[DFT (PBEsol)] Ge3 O8 Pb1 in R-3 (remark: doubtful: the cell and its end members may not have kept one structure): ΔH_mix relative to PbO2 (Pa-3) and GeO2 (Pa-3) = -20.85 meV/atom